Calculated properties

Task: estimate the HSE result for an In_{Ga}× center in Ga2InZr2 [P4/mbm] (30-atom simulation cell, with respect to the elemental phases) (remark: doubtful: it includes the strain energy of another functional's geometry).
Answer: formation enthalpy 1.16 eV

Q: What does GGA-PBEsol give for a neutral P-on-In antisite in InGaAl2P4 [P2221] (32-atom cell, from the pure elements)?
A: The formation enthalpy is 2.09 eV.

Task: estimate the HSE result for a Va_{Zr}× center (14-fold site) in Ga2NiZr6 [P-62m] (27-atom simulation cell, with respect to the elemental phases) (remark: doubtful: it includes the strain energy of another functional's geometry).
Answer: formation enthalpy 2.92 eV

Q: What does HSE give for a neutral Ir vacancy (site 2 of 2) in MoIr6Rh [P-6m2] (24-atom cell, from the pure elements) (remark: doubtful: it includes the strain energy of another functional's geometry)?
A: The formation enthalpy is 2.15 eV.

Task: estimate the PET-OMAD-S (machine-learned potential) result for a Va_{Ca}× center in CaP2Ru2 [I4/mmm] (25-atom simulation cell, with respect to the elemental phases).
Answer: formation enthalpy 3.04 eV

Q: What does PET-OMat-S (machine-learned potential) give for a Va_{La}× center in Ga2LaSc [P4/mmm] (32-atom simulation cell, with respect to the elemental phases)?
A: The formation enthalpy is 1.49 eV.

Task: estimate the r²SCAN+D3(BJ) result for a Te_{Sn}× center (next to 6 Te) in HfS2SnTe2 [P3m1] (36-atom simulation cell, with respect to the elemental phases) (remark: doubtful: it includes the strain energy of another functional's geometry).
Answer: formation enthalpy 0.78 eV

Task: estimate the GGA-PBEsol result for a Va_{Ge}× center (next to 1 Ni and 6 Pt) in Ge4NiPt4Ru [Amm2] (30-atom simulation cell, with respect to the elemental phases).
Answer: formation enthalpy 2.45 eV

Task: estimate the r²SCAN+SOC result for a S_{i}× center in CCuNb2S2 [P3m1] (24-atom simulation cell, with respect to the elemental phases).
Answer: formation enthalpy 2.95 eV

Task: estimate the WC result for a W_{Ta}× center (site 2 of 3) in Mo3P8Ta3W2 [Pm] (32-atom simulation cell, with respect to the elemental phases) (remark: doubtful: it includes the strain energy of another functional's geometry).
Answer: formation enthalpy 1.08 eV

Q: What does MACE-MPA-0 (machine-learned potential) give for a Va_{Al}× center (site 3 of 3) in Al3As2Ga3P4 [P3m1] (48-atom simulation cell, with respect to the elemental phases)?
A: The formation enthalpy is 3.12 eV.

Task: estimate the GGA-PBEsol result for a He_{i}× center in InPd [P6/mmm] (36-atom simulation cell, In-rich chemical potentials).
Answer: formation enthalpy 0.57 eV

Task: estimate the GGA-PBEsol result for a neutral Ba-on-Sr antisite (12-fold site) in BaSr8As6 [R-3] (30-atom cell, from the pure elements).
Answer: formation enthalpy 0.00 eV

Q: What does r²SCAN+SOC give for a Va_{Pd}× center (site 4 of 4) in BiHf2Pd9 [P4/mmm] (24-atom simulation cell, with respect to the elemental phases) (remark: doubtful: it includes the strain energy of another functional's geometry)?
A: The formation enthalpy is 1.46 eV.

Q: What does HSE give for a H_{i}× center in Pb5SSe3Te [I4mm] (30-atom simulation cell, with respect to the elemental phases) (remark: doubtful: it includes the strain energy of another functional's geometry)?
A: The formation enthalpy is 1.97 eV.

Task: estimate the r²SCAN+D3(BJ) result for an O_{i}× center in GaInSSe [C2/m] (24-atom simulation cell, with respect to the elemental phases).
Answer: formation enthalpy -1.14 eV

Task: estimate the PET-OMat-S (machine-learned potential) result for a neutral Zr vacancy in ZrZnGa2 [P4/mmm] (32-atom cell, from the pure elements).
Answer: formation enthalpy 2.23 eV

Q: What does r²SCAN give for a Va_{As}× center (site 4 of 6) in Al7As6P [R3m] (42-atom simulation cell, with respect to the elemental phases)?
A: The formation enthalpy is 4.59 eV.

Task: estimate the r²SCAN+rVV10 result for a Va_{Cd}× center (site 2 of 7) in Cd7HgS4Se4 [P1] (32-atom simulation cell, with respect to the elemental phases) (remark: doubtful: it includes the strain energy of another functional's geometry).
Answer: formation enthalpy 4.21 eV

Q: What does LDA give for an As_{S}× center (site 1 of 2) in AsGeLa4S2 [P2/m] (32-atom simulation cell, with respect to the elemental phases) (remark: doubtful: it includes the strain energy of another functional's geometry)?
A: The formation enthalpy is 1.49 eV.

Task: estimate the r²SCAN result for a Va_{Pt}× center (next to 3 La and 6 Sn) in LaPtSn [P31m] (27-atom simulation cell, with respect to the elemental phases).
Answer: formation enthalpy 2.36 eV

Task: estimate the rev-vdW-DF2 result for a Va_{La}× center (3-fold site) in Ir2La5Sb [Fmmm] (32-atom simulation cell, with respect to the elemental phases) (remark: doubtful: it includes the strain energy of another functional's geometry).
Answer: formation enthalpy 2.11 eV

Task: estimate the r²SCAN+SOC result for an Ag_{Y}× center in AgCuScY [P4mm] (32-atom simulation cell, with respect to the elemental phases) (remark: doubtful: it includes the strain energy of another functional's geometry).
Answer: formation enthalpy 0.71 eV

Task: estimate the SevenNet-l3i5 (machine-learned potential) result for a Va_{Pd}× center (site 5 of 5) in Pd12Sn3W [P4/mmm] (32-atom simulation cell, with respect to the elemental phases).
Answer: formation enthalpy 0.96 eV

Task: estimate the TM result for a Va_{C}× center in C2GaInNb4 [P-6m2] (32-atom simulation cell, with respect to the elemental phases) (remark: doubtful: it includes the strain energy of another functional's geometry).
Answer: formation enthalpy 2.77 eV

Task: estimate the GGA-PBEsol result for a B_{i}× center in Hf5IrNi2 [Fmmm] (32-atom simulation cell, with respect to the elemental phases).
Answer: formation enthalpy 0.25 eV

Task: estimate the PET-MAD-S 1.6 (machine-learned potential) result for a Va_{Nb}× center in Cl6NbRb2 [Fm-3m] (36-atom simulation cell, with respect to the elemental phases).
Answer: formation enthalpy 6.54 eV

Q: What does BEEF-vdW give for a C_{i}× center in PS3Se4Y8 [R-3m] (32-atom simulation cell, with respect to the elemental phases) (remark: doubtful: it includes the strain energy of another functional's geometry)?
A: The formation enthalpy is 2.30 eV.

Task: estimate the r²SCAN result for a Cu_{In}× center in Cu9In2Sc [C2/m] (36-atom simulation cell, with respect to the elemental phases).
Answer: formation enthalpy 0.62 eV

Q: What does MACE-MPA-0 (machine-learned potential) give for a Zr_{Nb}× center in NbTe4Zr [C2/m] (36-atom simulation cell, with respect to the elemental phases) (remark: doubtful: it includes the strain energy of another functional's geometry)?
A: The formation enthalpy is -1.41 eV.

Task: estimate the HSE result for a Va_{Pd}× center (site 1 of 3) in Ba2MgPd4Sb3 [P-4m2] (40-atom simulation cell, with respect to the elemental phases) (remark: doubtful: it includes the strain energy of another functional's geometry).
Answer: formation enthalpy 1.50 eV

Task: estimate the r²SCAN result for a neutral P interstitial in InGa5P6 [R3] (24-atom cell, from the pure elements).
Answer: formation enthalpy 3.19 eV